Computed values

At the revTPSS level, ordered NbAs₀.₅P₀.₅ [Imm2] ((001) biaxial strain, ε∥ = -2.25%, ε⊥ = 0) shows a computed band gap of 0.00 eV. In experiments on unstrained Ag2CO3 (monoclinic, P21/m), the band gap is 2.5 eV. At the HSE06@PBE level, Ag₂CO₃ (disilver carbonate) [P-1] (keeping the Na₂CO₃ lattice) shows a computed band gap of 2.22 eV. According to PBEsol, Sn₂Zn₃Pt₃ [P-6m2] (+3% equibiaxial strain in (0001)) has a computed band gap of 0.00 eV. At the optB88-vdW level, Sc5YN6 [P2/m] shows a computed band gap of 0.00 eV. At the GLLB-SC level, Ga₃PAs₂ [Imm2] (+2.25% shear, axes [010] and [100]) shows a computed band gap of 1.55 eV. At the HSE06 level, Cs2NaFeF6 [Fm-3m] shows a computed band gap of 5.14 eV. At the HSE06@PBE level, SnZnO₂ [P4mm] (2 GPa) shows a computed band gap of 1.72 eV. At the SCAN level, GeW₂ [I4/mmm] shows a computed band gap of 0.00 eV.